Simulation summary

crystal; method; remark; reaction energy E_rxn, non-interacting separate adsorbates [eV]
reaction of adsorbed WOCl4 with adsorbed AlH2 to form adsorbed WOCl3 and AlH2Cl on W(110); rev-vdW-DF2; this method puts whole depositions too far uphill; -1.24